DFT results

ordered Cs0.25Rb0.75H (Pm-3m) by PBE → theoretical band gap 2.49 eV
ScGe2SbTe5 (P3m1) by HSE06 → theoretical band gap 0.64 eV
cinnabar-type mercury(II) telluride, at 0.5 GPa by MS2 → theoretical band gap 0.35 eV [measured: HgTe (zincblende, F-43m) at ambient pressure: band gap = 0.0 eV (298 K, zero-gap, direct)]
LiSbBr4 (P2/m), at 1 GPa by HSE06 → theoretical band gap 2.24 eV
cubic perovskite GeTiO3 by PBE0 → theoretical band gap 3.86 eV
SrAgAs (P6_3/mmc), uniaxial [1-100] strain of +2.4% by WC → theoretical band gap 0.00 eV
Ge7C (P3m1) by PBE → theoretical band gap 0.00 eV
2H-LiNbS2 (P6_3/mmc), uniaxial [11-20] strain of -2.4% by GW (G0W0 from PBE) → theoretical band gap 1.08 eV
K2TaNbO6 (R3m) by PW91 → theoretical band gap 2.01 eV [measured: KTa0.5Nb0.5O3 (alloy): band gap = 3.6 eV]
TiSeTe, two-dimensional crystal by LDA → theoretical band gap 0.00 eV
TiV4Si3 (I4/mcm) by revTPSS → theoretical band gap 0.00 eV
CoCu (P-6m2) by PBE → theoretical band gap 0.00 eV